With MACE-MPA-0 (machine-learned potential), we obtain for hexagonal Ce-Hg compound CeHg3 (P63/mmc) (remark: without LO-TO splitting) a top optical phonon of 102 cm-1.
Calculations on a Pb-on-Al substitution (site 1 of 2) in triclinic Ga3Al2BAs6 (P1) (1/4 substitution) with r2SCAN yield a calculated widest gap near the Fermi level of 0.242 eV and a calculated gap between filled and empty levels of 0.000 eV.
Calculations on a neutral Se monovacancy (next to 4 Hg) in trigonal Cd3Hg3S4Se2 (P3m1) (periodic cell with 36 atoms) with HSE06 (remark: doubtful) yield a calculated widest gap near the Fermi level of 1.402 eV.
Calculations on Mg2AsP7 (P1) with HSE06 yield a mean distance from As to its 2 nearest neighbours of 2.292 Å.
Calculations on Hf2Pt2Se5Te3 (Pm) with HSE06+D3(BJ) (remark: doubtful: the average over energy may be far from the value at the Fermi level itself, and can even change the other way) yield a density of states within about 0.4 eV of the Fermi level of 0.101 states/eV per atom.
With mBEEF, we obtain for a Se-on-P substitution in tetragonal KMoPO5Cl (P4/nmm) (1/4 substitution) (remark: doubtful: it includes the strain energy of another functional's geometry) a substitution energy of 6.07 eV.
Calculations on trigonal ordered Sn0.4375Ge0.375Si0.1875 (P3m1) with LDA yield a density of states within about 0.4 eV of the Fermi level of 0.155 states/eV per atom.
With vdW-DF-cx, we obtain for a neutral S monovacancy (site 6 of 8) in rhombohedral TaNb2WS8 (tantalum niobium tungsten sulfide) (R3m) (periodic cell with 36 atoms) a density of states within about 0.4 eV of the Fermi level of 0.496 states/eV per atom.
Calculations on the (110) surface of Ti5NiGa4 (P4/mmm) (7.8 Å film) with HISS (remark: doubtful: it includes the strain energy of another functional's geometry) yield a surface energy of 1.83 J/m2.
With PBEsol, we obtain for Cu substituting for V in scheelite-type ScVO4 (I41/a) (1 in 10) a net spin moment of the cell of 2 μB and a largest spin moment on one atom of 0.481 μB.
With PBEsol, we obtain for an orthorhombic Ca-Pt-Ga compound CaPtGa2(010) slab (Cmcm) (slab thickness = 10.1 Å) a surface energy of 0.89 J/m2.
With PBEsol, we obtain for C substituting for N (4-fold site) in Hf4N5 (I4/m) (1 in 20) a density of states within about 0.4 eV of the Fermi level of 0.165 states/eV per atom.